Simulation summary

Task: estimate the transition-state theory on optB88-vdW//r2SCAN+rVV10 (no better than guessing on published processes) result for the initial uptake of RuO4 after the inhibitor benzotriazole (100 Pa; a full layer wherever it stays) on bare TiN(100) versus amorphous SiO2 with 4.1 OH per nm² (precursor at 10 Pa) (remark: r2SCAN+rVV10 missed its lab check on sticking probabilities; first steps on ideal surfaces, not a film's selectivity; one patch of a glass that a learned potential made; the limits are for a further step that takes 1 s or no time; the slab has a lower form; this approach missed its lab check on selectivity; uptake on SiO2 may be too low; uptake on TiN(100) is rough).
Answer: lower bound on log10 of the TiN(100):SiO$_{2}$ uptake-rate ratio at 150 °C 6.1, lower bound on log10 of the TiN(100):SiO$_{2}$ uptake-rate ratio at 250 °C 0.3, lower bound on log10 of the TiN(100):SiO$_{2}$ uptake-rate ratio at 350 °C -1.8, upper limit of the common logarithm of the ratio of the uptake rate on the (100) surface of TiN to that on SiO$_{2}$ at 150 °C 18.1, upper limit of the common logarithm of the ratio of the uptake rate on the (100) surface of TiN to that on SiO$_{2}$ at 250 °C 5.5 and upper limit of the common logarithm of the ratio of the uptake rate on the (100) surface of TiN to that on SiO$_{2}$ at 350 °C 6.7